{"formula": "InAl3O6", "sg": "R3", "xc": "PBE+D3(BJ)", "effective mass of electrons [mₑ]": 0.36}
{"formula": "In2AlGaSe2Te2", "sg": "Pm", "case": "atomically thin sheet, N = 2 layers", "xc": "r²SCAN+D3(BJ)", "effective mass of electrons [mₑ]": 0.23}
{"formula": "Hf2SnSiO8", "sg": "P-1", "xc": "PBEsol", "effective mass of electrons [mₑ]": 0.48}
{"formula": "SnSSe", "sg": "C2/m", "case": "sheet, 2 layers", "xc": "r²SCAN+D3(BJ)", "remark": "doubtful", "effective mass of electrons [mₑ]": 0.34}
{"formula": "bismuth telluride (Bi2Te3)", "sg": "R-3m", "case": "atomically thin sheet, 1-layer", "xc": "PBE+D3(BJ)", "effective mass of electrons [mₑ]": 0.09}
{"formula": "In2Al8P5Sb2As3", "sg": "Cm", "xc": "PBEsol", "effective mass of electrons [mₑ]": 0.34}
{"formula": "delta-gallium selenide", "case": "atomically thin sheet, N = 2 layers", "xc": "revPBE+D3(BJ)", "effective mass of electrons [mₑ]": 0.15}
{"formula": "W2SSe3", "sg": "Pmc21", "case": "atomically thin sheet, 1-layer", "xc": "r²SCAN+D3(BJ)", "remark": "doubtful", "effective mass of electrons [mₑ]": 0.34}